Simulation summary

compound; symmetry; case; method; remark; result
hexagonal Ti6SeO5; No. 189; (10-10) plane strained biaxially by -2%; CHGNet 0.3.0 (machine-learned potential); -; "energy relative to the unstrained structure 4.899 meV atom⁻¹; mean in-plane stress (negative in compression) -4.096 GPa"
monoclinic KRbCdZn2Se4; No. 8; -; r2SCAN; -; static relative permittivity 14.7
Pb3CdSeTe3; Amm2; -; r2SCAN; -; average volume per atom 33.5 A^3/atom
cubic ZnY2O4; No. 227; -; PBEsol; -; "elastic stiffness coefficient c44 66.99 GPa; VRH Poisson's ratio 0.290; longitudinal sound velocity v_l (polycrystalline) 6.408 km/s; polycrystalline transverse sound velocity 3.487 km/s; elastic Debye temperature θ_D 480.5 K"
cubic LaSc3S4; No. 221; (001) plane strained biaxially by -0.75%; HSE06; -; average volume per atom 19.6 A^3/atom
hexagonal CdTe; -; [0001] axis strained uniaxially by +0.5%; r2SCAN; -; "energy relative to the unstrained structure 0.149 meV atom⁻¹; stress along the uniaxial loading direction (positive for tension) 0.271 GPa"
antiperovskite La3InO; No. 221; [110] axis strained uniaxially by +2.25%; r2SCAN; without LO-TO splitting; highest optical phonon frequency at Γ 334 cm⁻¹
hexagonal Ti3N; No. 182; -; MACE-MPA-0 (machine-learned potential); -; average volume per atom 13.9 A^3/atom
monoclinic Hf2GeSiO8; No. 12; -; AM05; -; hole effective mass (harmonic mean over directions) 1.718 m_0
tetragonal Pt2NiGa; No. 123; [001]–[100] shear strain: +4.5%; r2SCAN; -; lowest ω_opt(Γ) (< 0 if imaginary) 67.48 cm⁻¹
cubic Ni4Sn5Ge3; No. 215; [001] axis strained uniaxially by +0.8%; PET-OMat-S (machine-learned potential); -; average volume per atom 19.0 A^3/atom
orthorhombic CaNi2P2; No. 69; using the SmNi2P2 cell parameters; r2SCAN; -; mean density of states in a window of roughly ±0.4 eV centred on E_F 0.512 states/eV per atom